With r2SCAN, we obtain for tetragonal NdSi2Tc2 (space group I4/mmm) a volume of 17.8 Å³ per atom.